r²SCAN gives a neutral Rh vacancy in Rh2Cu5 [P-1] (28-atom cell) a mean outward shift of the defect site's first shell of neighbours of -0.040 Å and a largest shift of a host atom of 0.069 Å.